DFT results

| formula | symmetry | functional | remark | ΔH_f [eV atom⁻¹] |
|---|---|---|---|---|
| K₂AgCuTe₂ | P6̄m2 | DFT (PBEsol) | - | -0.6 |
| Ir₄AuSn₅ | P4/mmm | r2SCAN meta-GGA | doubtful: it includes the strain energy of another functional's geometry | 0.1 |